First-principles data

A Nb_{C} center in 4H-silicon carbide (4H polytype, quasi-cubic (k) C site, charge +1, Nb relaxed off the site, no free-carrier scattering, 1e20 defects/cm³, averaged over directions) was studied in PBEsol (partly with r2SCAN force constants) + T-matrix and Boltzmann transport (remark: the same calculation in r2SCAN missed its lab check on dopants that give free carriers; the defect's scattering is probably a little low; from a small supercell, whose images affect the defect strongly), where its lattice thermal conductivity at 300 K with a boundary scattering length of 20 nm equals 19.5 W/mK, its lattice thermal conductivity at 300 K with a boundary scattering length of 100 nm equals 34.2 W/mK and its lattice thermal conductivity at 300 K with a boundary scattering length of 1000 nm equals 53.7 W/mK.